Calculated properties

cubic Mo3Pd2N (001) (space group P4132), thickness t = 5.1 Å; r²SCAN; work function 4.37 eV
tetragonal ZnAl3 (110) (space group P4/mmm), thickness t = 10.0 Å; HISS; work function 4.47 eV
tetragonal Ta4IrCo (101) (space group P4/mcc), thickness t = 3.9 Å; PBEsol; work function 4.28 eV
tetragonal HfZr3CN3 (110) (space group P4mm), thickness t = 11.4 Å; HSE06; work function 2.29 eV
rhombohedral Bi2SbTe (10-10) (space group R-3m), thickness t = 8.0 Å; HSE06; work function 4.37 eV
RhPdAs, (10-10)-oriented slab, thickness: approx. 11 Å, indexing: ordered cell, substitution: Cu for outermost Pd; PBEsol; work function 4.71 eV
tetragonal Hf2CN (110) (space group P4/nmm), thickness t = 6.8 Å; r2SCAN+SOC; work function 2.78 eV
fcc Ir (space group Fm-3m), (311) surface, 6.9 Å film; PBEsol; work function 5.34 eV; vs measured: Ir (Fm-3m): work function = 5.27 eV (thermionic)
cubic PdAl (110) (space group P213), thickness t = 13.7 Å; HSE06; work function 4.58 eV
cubic IrRhZnSn (110) (space group F-43m), thickness t = 11.0 Å; PBEsol; work function 4.95 eV
cubic VMo (110) (space group Pm-3m), thickness t = 12.9 Å; PBEsol; work function 4.72 eV
triclinic LaAu3As2 (100) (space group P-1), thickness t = 8.4 Å; PBEsol; work function 3.74 eV
trigonal Mg4Rh2Ag3 (10-10) (space group P-3m1), thickness t = 7.7 Å; HSE06; work function 3.80 eV
trigonal Ni2ZnAl2 (0001) (space group P-3m1), thickness t = 14.6 Å; MS-PBEl; work function 4.27 eV
orthorhombic La3AuAg3 (100) (space group Imm2), thickness t = 7.4 Å; vdW-DF-cx; work function 2.48 eV
monoclinic Hf2TaSSe5 (space group Cm), atomically thin sheet, 2 ML; rVV10 (remark: doubtful); work function 5.08 eV
Au4Cu5Zn, (100)-oriented slab, thickness: approx. 13 Å, indexing: ordered cell, substitution: Pt for outermost Au; WC; work function 4.97 eV
tetragonal Ta3WMo2 (101) (space group P4/mmm), thickness t = 9.1 Å; HISS; work function 3.76 eV
Au2Zn2Al, (010)-oriented slab, thickness: approx. 14 Å, indexing: ordered cell, substitution: Ni for outermost Au; WC (remark: doubtful: the cells may differ in a second way, such as a distortion that only some of them made, so their differences needn't come from the stated change); work function 4.44 eV
tetragonal Hf5NbIn2 (100) (space group I4/mmm), thickness t = 10.8 Å; HSE06; work function 4.12 eV
LaAuIn, (001)-oriented slab, thickness: approx. 12 Å, indexing: ordered cell; r²SCAN; work function 2.92 eV
hexagonal MgCu3Zn2 (10-10) (space group P63/mmc), thickness t = 3.6 Å; optPBE-vdW (remark: doubtful); work function 4.22 eV
tetragonal YTi2Co3 (110) (space group P4/mmm), thickness t = 10.5 Å; PBEsol; work function 3.69 eV
hexagonal ordered Mg2RhSn0.5Ge0.5 (11-20) (space group P-6m2), thickness t = 6.6 Å; PBEsol; work function 4.13 eV
tetragonal LaCu2P2 (100) (space group I4/mmm), thickness t = 5.8 Å; PBEsol; work function 4.00 eV
Pd2Au4In3, (001)-oriented slab, thickness: approx. 8 Å, indexing: ordered cell; HSE06; work function 4.61 eV
tetragonal Nb6MoCr (100) (space group I4/mmm), thickness t = 11.3 Å; HSE06 (remark: doubtful: the cells may be in different spin or electronic states, so their differences needn't come from the stated change); work function 4.55 eV
Ni4Zn (space group I4/m), (110) surface, 11.8 Å film; HSE06 (remark: doubtful); work function 4.14 eV
tetragonal Y5Bi4Se (100) (space group I4/m), thickness t = 4.8 Å; PBEsol; work function 3.78 eV
NbCo2Ni (space group R-3m), (0001) surface, 6.2 Å film; vdW-DF2; work function 5.14 eV
hexagonal BaCu2Al (10-10) (space group P63/mmc), thickness t = 11.1 Å; PBEsol; work function 2.94 eV
hexagonal Zr6Al2P (10-10) (space group P-62m), thickness t = 19.5 Å; MS-B86bl; work function 3.60 eV